DFT results

r2SCAN+rVV10 gives C11b Zr2Pd(110) surface an electron work function of 3.86 eV.
r2SCAN meta-GGA predicts that B4AsP3(0001) surface [P3m1] (remark: may be polar) has a surface energy per unit area of 2.34 J/m².
r2SCAN+rVV10 gives Hf2Bi [C2/m] (no spin) a formation energy per atom of -0.20 eV/atom.
r2SCAN+rVV10 predicts that CsRbPtGe [P21/m] has an atomic volume of 36.6 Å3/atom.
r2SCAN predicts that GaSb (dopant: Ge, doping density: 10^18.1/cm³, growth: 520 °C at anion share 0) (remark: an upper limit) has a log10(compensating charge concentration [cm^-3]) of 12.
a learned potential, on a structure that the potential relaxed and DFT didn't predicts that Ca5La2Ag4Si4 [Immm] has a mean atomic volume of the structure optimised with a machine-learned potential and not with DFT of 24.79 Å3/atom, an E_f (MLIP energy and geometry, not DFT-relaxed) of -0.431 eV/atom and a MLP-predicted formation energy with respect to competing phases for a structure relaxed by the MLP only, without DFT of 52 meV/atom.
GGA-PBE gives Cs4LiSiO4(1-10) surface [P-1] an electron work function of 1.81 eV.
r2SCAN+rVV10 predicts that the (001) surface of BaCaAs [I4/mmm] has a surface energy per unit area of 0.41 J/m².